DFT results

| formula | space group | case | functional | e²qQ/h for ¹¹B [MHz] | Voronoi atomic spin population ρ [electrons] |
|---|---|---|---|---|---|
| h-boron nitride | P6₃/mmc | C_N–Be_B, at the measured lattice, charge +1, spin 1/2, about Cs symmetry, nucleus: B with 3 N at 1.44 to 1.46 Å, 1.46 Å from the atom with the most spin, mean of 2 alike, the lower in isotropic coupling's size of 2 such | r²SCAN on HSE06 geometries | 3.75 | 0.002 |